compound	case	theory	remark	result
clean amorphous HfO2	reaction Mo(CO)6 → MoC6O6* (in which its C bonds to the surface's O), surface cell area 1.19 nm²	HSE06-D3(BJ)//r²SCAN+rVV10	not checked against measurements; one patch of a glass that a learned potential made	reaction energy (from the separated reactants to the adsorbed products) -1.46 eV
amorphous SiO2 with 4.1 OH per nm², carrying the product of O-H* + Ru(cymene)(chd) → O-Ru(cymene)(chd·H)*	reaction Ru(cymene)(chd·H)* + H2 → RuH(cymene)* + chd·H2, 1.45 nm² cell	HSE06-D3(BJ)//r²SCAN+rVV10	not checked against measurements; a structure isn't fully relaxed; one patch of a glass that a learned potential made; the precursor's own reaction is doubtful; the slab has a lower form	reaction energy (from the separated reactants to the adsorbed products) 0.83 eV; reaction energy (from the separated reactants to the separated products) 0.82 eV; desorption energy of the gaseous product -0.01 eV
TiN (100), bare	reaction [C2H5S]* + Ru(EtCp)2 → EtCp* + [C2H5S]Ru(EtCp) (Ru(EtCp)2 = bis(ethylcyclopentadienyl)ruthenium) at a full inhibitor layer of diethyl disulfide (bound by Et2S2 → 2 C2H5S*; 2.8 per nm²), less one molecule per cell,, surface cell area 1.78 nm²	optB88-vdW//r²SCAN+rVV10	not checked against measurements	reaction energy (from the separated reactants to the separated products) 1.99 eV
bare W(110)	reaction Mo(cht)(CO)3 → C10H7MoO3* + H* (by C-H scission; Mo(cht)(CO)3 = tricarbonyl(cycloheptatriene)molybdenum) at a full inhibitor layer of ethanol (bound by EtOH → C2H5O* + ½ H2; 6.7 per nm²), less one molecule per cell,, 1.48 nm² cell	optB88-vdW//r²SCAN+rVV10	not checked against measurements; the inhibitors move aside, over an unknown barrier; the reference layer relaxed to a lower form	reaction energy (from the separated reactants to the adsorbed products) 1.08 eV